Compound	Space group	Theory	Remark	Result
KNaSmTaO5	P4/nmm	hybrid DFT (HSE06)	4f levels left out	computed minimum direct band gap 5.08 eV
orthorhombic Sr$_3$TaAs$_3$O	#62	r2SCAN+rVV10	-	shear modulus 24 GPa; E 61 GPa
Sr3Zr2O7	Cmcm	r2SCAN with the gap of HSE06, with independent particles	-	film extinction coefficient at 193 nm 0.52; optical constant n of the film at a wavelength of 193 nm 2.66
tetragonal PdTl$_2$(101) surface	#140	DFT (r2SCAN)	-	work function 3.9 eV